Computed values

[HSE06 with spin-orbit coupling] orthorhombic ScTe2 (space group Immm): Eg(HSE06) − Eg(HSE06+SOC) = 0.00 eV
[HSE06 with spin-orbit coupling] trigonal cadmium diphosphide (space group P-3m1): Eg(HSE06) − Eg(HSE06+SOC) = 0.00 eV